Simulation summary

When a sulfur dopant on a selenium site (S_{Se}) (site 2 of 3) in Na2GeSe3 (P21/c) (1/12 substitution) is calculated with DFT-HSE06, the lattice constant a is 7.180 Å, the cell parameter along the b axis is 16.28 Å, the lattice parameter c is 6.082 Å, the d_avg (doped site to nearest atom) is 2.177 Å and the change in average atomic volume is -0.788 %.
We ran PET-OMat-S+D3(BJ) (machine-learned potential) on a two-dimensional structure of W2MoS4Te2 (Cm) (layer count 1) and found that its E_f is -0.57 eV atom⁻¹.
When a (10-10)-oriented film of Zr6CO2 (thickness t ≈ 15 Å (ordered-cell indices)) is calculated with DFT-HSE06, the near-Fermi-level density of states (DOS, window half-width ≈ 0.2 eV) is 0.544 states/eV per atom.
When CsYSnCl6 (P312) is calculated with DFT-PBEsol, the E_f is -1.90 eV atom⁻¹.
We ran DFT-PBEsol on K2MgGeS4 (I-42m) (remark: without LO-TO splitting) and found that its highest Γ-point phonon frequency is 391 cm^-1.
We ran DFT-HSE06 on the (100) surface of BaMg2Si2 (I4/mmm) (6.9 Å film) and found that its near-Fermi-level density of states (DOS, window half-width ≈ 0.2 eV) is 0.390 states/eV per atom.
When V4O2H7F (P1) is calculated with HISS, the magnetic moment is 0.57 μB/atom.
We ran DFT-HSE06 on a (11-20) slab of Hf3O (P6322) (5.5 Å thick layer) (remark: doubtful: it includes the strain energy of another functional's geometry) and found that its surface energy is 2.48 J m-2.
We ran rev-vdW-DF2 on Se substituting for Te (site 3 of 3) in 1T'-TaTe2 (C2/m) (1 in 18) (remark: doubtful: it includes the strain energy of another functional's geometry) and found that its ΔE_sub is -0.74 eV.
We ran DFT-r2SCAN on a (110) slab of In2GaTe3 (I4/mmm) (9.1 Å thick layer) (remark: doubtful) and found that its near-Fermi-level density of states (DOS, window half-width ≈ 0.2 eV) is 0.372 states/eV per atom.
When a (010) slab of CaPb2Te3 (Immm) (6.4 Å thick layer) is calculated with DFT (LDA) (remark: doubtful: it includes the strain energy of another functional's geometry), the surface energy is 0.27 J m-2.
When a neutral antimony vacancy (V_{Sb}) (site 3 of 3) in GaAl5As3Sb3 (Pm) (24-atom host supercell) is calculated with DFT-r2SCAN, the computed gap between the highest occupied and lowest unoccupied levels is 0.000 eV.
When La4RuCu2Au (Pmm2) is calculated with DFT-HSE06, the near-Fermi-level density of states (DOS, window half-width ≈ 0.4 eV) is 0.627 states/eV per atom and the mixing enthalpy with respect to Pmm2 La4RuCu3 and Pmm2 La4RuAu3 is 1.204 meV/atom.
When Sr2Ni4Mg5Zn (Cmmm) is calculated with PET-OMat-S (machine-learned potential), the Voigt–Reuss–Hill shear modulus is 28.23 GPa, the Young's modulus (Voigt–Reuss–Hill average) is 71.51 GPa, the max. Γ phonon freq. (computed cell) is 352.8 cm^-1, the Poisson's ratio (Hill) is 0.266, the polycrystalline longitudinal sound velocity is 4.641 km s⁻¹ and the vt (polycrystal) is 2.619 km s⁻¹.
When a (110) slab of Fe2Ir3Zn (P4/mmm) (5.7 Å thick layer) is calculated with DFT (LDA), the near-Fermi-level density of states (DOS, window half-width ≈ 0.2 eV) is 1.258 states/eV per atom, the degree of spin polarisation around EF is 9.41 % and the largest local magnetic moment (spin contribution) is 2.593 Bohr magnetons.
We ran rVV10 on a two-dimensional structure of MgAu2F8 (C2/m) (layer count 1) and found that its CBM depth below vacuum is 6.49 eV.